DFT results

r²SCAN+rVV10 predicts that the reaction GeH2(g) → GeH2* (addition to dangling bonds; the Ge atom bridges the two sites) at two neighbouring atoms of a step's edge (bare Si and bare Si) on stepped silicon (001)-(2×1) surface, nonrebonded SB edge structure, all other surface sites capped by H (4.73 nm² surface cell) has a Ge–Si bond distance in the final state (FS) for the shorter of the two new bonds of 2.47 Å and a newly formed Ge-Si bond length in the product (longer of two) of 2.47 Å.